Computed values

lanthanum lutetium oxide (LaLuO₃) (P3m1), -2.4% isotropic strain within the (0001) plane
functional: DFT-LDA
E_strained − E_unstrained: 15.33 meV atom⁻¹
mean biaxial stress (tension positive): -7.393 GPa

dysprosium dialuminide (DyAl₂) (Fd3̄m)
functional: WC
total magnetic moment per atom: 1.63 μ_B/atom
measured: saturation moment per atom 3.21 μB (C15)

NiPtCu₆ (Fm3̄m)
functional: vdW-DF-cx
enthalpy of formation: -0.03 eV/atom

molybdenum mononitride (MoN) (P6₃/mmc), -2% isotropic strain within the (0001) plane
functional: GGA-PBEsol
unit-cell edge length a: 2.773 angstrom
lattice parameter c: 11.42 angstrom
D_calc: 9.608 g/cm³
mean nearest-neighbor separation: 2.129 angstrom
shortest Mo–neighbor distance in the first coordination shell: 2.114 angstrom
distance from molybdenum to the furthest atom in its first coordination sphere: 2.176 angstrom
measured: unstrained MoN (hexagonal): density 9.2 g/cm³ (298 K)

LaBiRu₂O₆ (R3)
functional: BLYP
remark: doubtful: it includes the strain energy of another functional's geometry
enthalpy of formation: -1.57 eV/atom

Ba₂CaTi₃O₉ (Amm2), -1.5% isotropic strain within the (001) plane
functional: GGA-PBE
distance from oxygen to the furthest atom in its first coordination sphere: 1.963 angstrom
strain along the (001) plane normal: 1.021 %

Ga₃LuO₆ (Cm)
functional: PBE+D3
lowest optical phonon frequency at Γ (imaginary shown as negative): 73.21 1/cm

ZrTi₅N₄O₆ (Cm)
functional: MACE-MPA-0+D3(BJ) (machine-learned potential)
remark: without LO-TO splitting
highest-frequency Γ mode without LO–TO splitting: 693 1/cm

cubic mercury telluride (F4̄3m)
functional: GGA-PBEsol
enthalpy of formation: -0.17 eV/atom
measured: formation enthalpy -32.2 kJ/mol (cubic, 298 K)

Ni₂Al₅ (I4/mmm), uniaxially strained by +2.4% along [110]
functional: GGA-PBE
DOS within ~0.2 eV of EF: 0.333 states/eV per atom
longitudinal stress in uniaxial tension (+) or compression (−): 3.483 GPa

ordered AlAs₀.₇₅P₀.₂₅ (P4̄3m)
functional: r²SCAN
mean atomic volume: 22.3 Å^3/atom

Ga₃NPSb (P3m1)
functional: PET-MAD-S 1.6 (machine-learned potential)
compression modulus: 77 GPa

L12 MnZn₃ (Pm3̄m)
functional: GGA-PBE
remark: not the ground state
C12: 68.35 GPa
C44: 64.50 GPa
largest atomic spin magnetic moment: 3.000 μB
direction-averaged Drude plasma frequency: 6.392 eV
bulk resistivity × MFP, directional mean: 8.504 10⁻¹⁶ Ω m²
ν (Hill average): 0.281
measured: MnZn3 (α): ordered moment 2.5 μB (for Mn, neutron diffraction)

LaCo₂Bi₂O₇ (Cmc2₁)
functional: PBE+U
theoretical Eg sampled on the k-grid (possibly larger than the full-zone gap, set to 0 when less than 0.1 eV): 0.00 eV

Ta₅NbC₆ (P6̄)
functional: SevenNet-0 (machine-learned potential)
remark: without LO-TO splitting
highest-frequency Γ mode without LO–TO splitting: 746 1/cm

ordered AlP₀.₂As₀.₈ (R3m)
functional: r²SCAN
direction-averaged hole mass mh (harmonic mean): 0.307 m₀